Simulation summary

P on the O site (PO) in monoclinic HfO2 (4-fold Hf-coordinated O site, mean distance 2.20 Å, total magnetic moment 0 μB for q = +3 and 1 μB for q = +2, metastable configuration for q = +2) was studied in r²SCAN (remark: it has rearranged away from the named sites; one charge is never the lowest (negative U); such values missed their lab check), where its relaxation energy in charge state +3, from the equilibrium geometry of charge state +2 equals 1.10 eV, its Huang-Rhys parameter for charge state +3, from the relaxed geometry of charge state +2 equals 37, its effective vibrational energy ħΩ of the charge +3 state along the +3/+2 configuration coordinate equals 25 meV and its effective vibrational energy ħΩ of the charge +2 state along the +3/+2 configuration coordinate equals 25 meV.
Within HISS, Os on the Ga site (OsGa) in monoclinic InGaZnO4 [P2/m, monoclinic] (ordered cations, spin moment of 1 μB in the +2 charge state and 0 μB in the +1 charge state) (remark: the spin is unsure; such values missed their lab check) is found to have a relaxation energy in charge state +2, from the equilibrium geometry of charge state +1 of 1.02 eV, a Huang-Rhys parameter for charge state +2, from the relaxed geometry of charge state +1 of 22, an effective vibrational energy ħΩ of the charge +2 state along the +2/+1 configuration coordinate of 40 meV, a relaxation energy in charge state +1, from the equilibrium geometry of charge state +2 of 1.03 eV, a Huang-Rhys parameter for charge state +1, from the relaxed geometry of charge state +2 of 23 and an effective vibrational energy ħΩ of the charge +1 state along the +2/+1 configuration coordinate of 40 meV.
Within r²SCAN, Ir in an interstitial position (Ir_i) in alpha-quartz SiO2 (spin magnetic moments of 0 and 1 μB in charge states -1 and -2, respectively, metastable in charge state -2) (remark: one charge would lose its carrier to a band; from an extrapolated curve; such values missed their lab check) is found to have a relaxation energy in charge state -2, from the equilibrium geometry of charge state -1 of 2.60 eV.
Sb on Si's site in β-Si3N4 [P63/m] (net spin 1 μB at charge -2 and 0 μB at charge -3) was studied in DD-r2SCAN (remark: it has rearranged away from the named sites; such values missed their lab check), where its relaxation energy in charge state -2, from the equilibrium geometry of charge state -3 equals 1.60 eV and its relaxation energy in charge state -3, from the equilibrium geometry of charge state -2 equals 1.20 eV.
Within HSE, Be on the Si site (BeSi) in 4H-SiC [P6_3mc, hexagonal] (at the h site of Si, total magnetic moment 1 μ_B for q = -1 and 0 μ_B for q = -2) (remark: such values missed their lab check) is found to have a relaxation energy in charge state -1, from the equilibrium geometry of charge state -2 of 0.50 eV, a Huang-Rhys parameter for charge state -1, from the relaxed geometry of charge state -2 of 8.4, an effective vibrational energy ħΩ of the charge -1 state along the -1/-2 configuration coordinate of 54 meV, a relaxation energy in charge state -2, from the equilibrium geometry of charge state -1 of 0.73 eV, a Huang-Rhys parameter for charge state -2, from the relaxed geometry of charge state -1 of 9.4 and an effective vibrational energy ħΩ of the charge -2 state along the -1/-2 configuration coordinate of 74 meV.
The Mn-vacancy pair (MnGa–VGa) in wurtzite GaN (spin-polarized, total moment 1 μB at charge state +2 and 2 μB at charge state +1) was studied in r²SCAN (remark: the spin is unsure; may be a broken-symmetry spin state; such values missed their lab check), where its relaxation energy in charge state +2, from the equilibrium geometry of charge state +1 equals 0.46 eV, its Huang-Rhys parameter for charge state +2, from the relaxed geometry of charge state +1 equals 12, its effective vibrational energy ħΩ of the charge +2 state along the +2/+1 configuration coordinate equals 31 meV, its relaxation energy in charge state +1, from the equilibrium geometry of charge state +2 equals 0.44 eV, its Huang-Rhys parameter for charge state +1, from the relaxed geometry of charge state +2 equals 11 and its effective vibrational energy ħΩ of the charge +1 state along the +2/+1 configuration coordinate equals 31 meV.